Computed values

NbKCsFrO4 (I-4)
functional: DFT-PBEsol
remark: doubtful: the cell and its end members may not have kept one structure
mixing energy relative to FrK2NbO4 and FrCs2NbO4 in the I-42m structure: 0.313 meV atom⁻¹